At the rev-vdW-DF2 level, Al(N(CH3)2)3Cl* → Al(N(CH3)2)2Cl* + N(CH3)2* on the Al-terminated D0₂₃ ZrAl3(110) surface shows an Al-N separation at the saddle point for the dissociating bond of 2.74 Å, a rigid-slab imaginary frequency at the first-order saddle point, given as a positive number of 85 cm-1, a net charge on the adsorbate at the saddle point (Bader partitioning) of -1.64 e and a zero-point energy correction to the forward activation energy of -0.05 eV. According to rev-vdW-DF2, the reaction AlH(N(CH3)2)2* → AlH(N(CH3)2)* + N(CH3)2* on Al-terminated Ni2Al3(10-11) has an Al-N separation at the saddle point for the dissociating bond of 2.89 Å, a rigid-slab imaginary frequency at the first-order saddle point, given as a positive number of 104 cm-1, a net charge on the adsorbate at the saddle point (Bader partitioning) of -1.23 e and a zero-point energy correction to the forward activation energy of -0.07 eV.